DFT results

With DFT (PBE), we obtain for NaMn2InTe4 [I-42m] (+3% uniaxial strain along [110]) a maximum atom-resolved spin moment of 4.139 Bohr magnetons, a strain energy per atom of 2.130 meV per atom and a tension-positive uniaxial stress of 0.694 GPa.

With PBE+U, we obtain for CdCuCoF6 [P-31c] a maximum atom-resolved spin moment of 2.810 Bohr magnetons.

Calculations on Na2Co3TaO8 [P1] with r2SCAN meta-GGA yield a maximum atom-resolved spin moment of 2.990 Bohr magnetons.

Calculations on monoclinic BiMn2CuSe4 [#8] with mBJ yield a maximum atom-resolved spin moment of 4.239 Bohr magnetons.

With DFT (PBEsol), we obtain for γ-FeNaO2 a maximum atom-resolved spin moment of 3.442 Bohr magnetons. Experiment gives FeNaO2 (β, Pna21) an ordered moment of 4.2 μB (for Fe, 290 K).

Calculations on monoclinic Fe2Li3F7 [#15] with r2SCAN meta-GGA yield a maximum atom-resolved spin moment of 3.690 Bohr magnetons.

With DFT (PBE), we obtain for FeSbO4 [F222] (+0.8% biaxial strain in the (100) plane) a maximum atom-resolved spin moment of 3.605 Bohr magnetons, a strain energy per atom of 1.480 meV per atom and an avg. in-plane stress (+ = tension) of 2.305 GPa.

Calculations on cubic Co4WNb [#216] (uniaxial ε_[001] = +3%, ε⊥ = 0) with DFT (PBEsol) (remark: doubtful) yield a maximum atom-resolved spin moment of 0.293 Bohr magnetons.